tetragonal PbSc4S3 [I4/mmm, no. 139] | r2SCAN+rVV10 | net spin moment 0.00 Bohr magnetons per atom
rhombohedral CoMn2Rh3O8 [R-3m, no. 166] | r2SCAN | net spin moment 0.00 Bohr magnetons per atom
orthorhombic K2H(NH2) [Pnna, no. 52] | HSE06 | net spin moment 0.00 Bohr magnetons per atom
orthorhombic BiZnReO6 [P2_12_12, no. 18] | r2SCAN | net spin moment 0.00 Bohr magnetons per atom
wurtzite beryllium monosulfide [P6_3mc, no. 186] | r2SCAN+rVV10 | net spin moment 0.00 Bohr magnetons per atom
Ca8Mn7Si17O48 [P1] | r2SCAN+U (remark: the magnetic order is undecided) | net spin moment 0.06 Bohr magnetons per atom
hexagonal Th2Mg3Bi3 [P6_3/mcm, no. 193] | r2SCAN+rVV10 | net spin moment 0.00 Bohr magnetons per atom
monoclinic AgAu2Al3O6 [C2/m, no. 12] | r2SCAN | net spin moment 0.00 Bohr magnetons per atom
orthorhombic TiGeO4 [Cmmm, no. 65] | r2SCAN | net spin moment 0.00 Bohr magnetons per atom
trigonal ScZr2C2N [P-3m1, no. 164] | r2SCAN | net spin moment 0.00 Bohr magnetons per atom
cubic IrPt6CuSi4 [P-43m, no. 215] | OFR2 | net spin moment 0.00 Bohr magnetons per atom
Cd4MnTeSe4 [I-4] | r2SCAN+rVV10 (remark: the magnetic order is undecided) | net spin moment 0.50 Bohr magnetons per atom
monoclinic TlSbO4 [P2/c, no. 13] | r2SCAN | net spin moment 0.00 Bohr magnetons per atom
tetragonal Sr3TiO5 [P4/mmm, no. 123] | r2SCAN | net spin moment 0.00 Bohr magnetons per atom
orthorhombic Ga5Al4SbAs8 [Imm2, no. 44] | HSE06 | net spin moment 0.00 Bohr magnetons per atom
rhombohedral Hf3AlC2 [R-3m, no. 166] | r2SCAN | net spin moment 0.00 Bohr magnetons per atom
tetragonal Ag16BiAl7B8Se32 [P-4, no. 81] | HSEsol | net spin moment 0.00 Bohr magnetons per atom
triclinic Ca3TaF11 [P-1, no. 2] | r2SCAN+rVV10 | net spin moment 0.00 Bohr magnetons per atom
rhombohedral Al2SiO [R-3m, no. 166] | r2SCAN | net spin moment 0.00 Bohr magnetons per atom
orthorhombic Sc5As4Te [Immm, no. 71] | r2SCAN | net spin moment 0.00 Bohr magnetons per atom
Zr2CdC [P63/mmc] | r2SCAN | net spin moment 0.00 Bohr magnetons per atom
trigonal Tm8C3S6 [P-31m, no. 162] | r2SCAN (remark: 4f moments left out) | net spin moment 0.00 Bohr magnetons per atom
tetragonal ZrBe2 [I4_1/amd, no. 141] | r2SCAN | net spin moment 0.00 Bohr magnetons per atom
monoclinic BaZn15S16 [Pm, no. 6] | r2SCANh | net spin moment 0.00 Bohr magnetons per atom